Calculated properties

HfZrC2 (R-3m), -1% biaxial strain in the (0001) plane by PET-MAD-S 1.6 (machine-learned potential) -> mean atomic volume 12.6 A^3/atom